At the r2SCAN level, an O atom (bonded to 1 In, 1 Ga and 2 Zn; 3.15 Å from the defect) at an O vacancy holding two H (charge +2; as one H on metal and a hydroxyl; the missing O was bonded to 1 Ga and 3 Zn; nearest metals Zn at 1.8 Å, Zn at 1.9 Å, Zn at 2.7 Å, Ga at 3.1 Å and In at 3.4 Å) in amorphous InGaZnO₄ (remark: not checked against measurements; a learned potential made the glass; without the cell's charged background, about 0.2 eV higher per unit of positive charge; with the core hole its sign may differ) shows an initial-state chemical shift of the O 1s binding energy from its mean in the defect-free film of 0.85 eV and an initial-state O 1s core-level shift (CLS) from the same atom's binding energy in the pristine structure of 0.14 eV.